{"compound": "Ca2MgIr3", "space_group": "P63/mmc, hexagonal", "method": "r²SCAN", "imaginary part of the dielectric constant due to interband transitions at 3 eV": 13, "imaginary part of the dielectric constant due to interband transitions at 5 eV": 5.9}
{"compound": "Ta2VSn", "space_group": "Ama2", "method": "r²SCAN", "calculated energy gap [eV]": 0.00}
{"compound": "Sr2Pd3GeSb4", "space_group": "P-4m2", "method": "r²SCAN", "imaginary part of the dielectric constant due to interband transitions at 0.5 eV": 108, "imaginary part of the dielectric constant due to interband transitions at 0.75 eV": 43, "imaginary part of the dielectric constant due to interband transitions at 1 eV": 18, "imaginary part of the dielectric constant due to interband transitions at 1.25 eV": 13, "imaginary part of the dielectric constant due to interband transitions at 1.5 eV": 11, "imaginary part of the dielectric constant due to interband transitions at 2 eV": 13}
{"compound": "LiCu2F6", "space_group": "P42/mnm, tetragonal", "method": "r²SCAN", "formation energy per atom [eV/atom]": -2.10}